First-principles data

ordered InTe₀.₃₇₅Se₀.₃₇₅S₀.₂₅ in P3m1, no. 156, uniaxial strain ε = -1.2% along [11̄00]
functional: optB88-vdW
energy relative to the unstrained cell: 0.714 meV/atom
uniaxial stress, positive in tension: -0.568 GPa

MgCu₃PdV₃ in P4mm, no. 99, (001) in-plane biaxial strain of -2.4%
functional: DFT-PBEsol
energy relative to the unstrained cell: 7.875 meV/atom
mean in-plane stress, positive in tension: -4.155 GPa

MoAlN₂ in P3̄m1, no. 164, under an applied pressure of 6 GPa
functional: DFT-PBEsol
lattice constant a: 2.804 Å
lattice constant c: 5.245 Å
density: 7.018 g/cm³
mean distance to the nearest neighbour: 2.040 Å
shortest distance from Mo to its first shell of neighbours: 2.178 Å
longest distance from Mo to its first shell of neighbours: 2.178 Å

FeSe2 in Pa-3
functional: PBE+D3(BJ)
computed band gap: 0.00 eV
experiment: FeSe2 (Pnnm): band gap 0.9 eV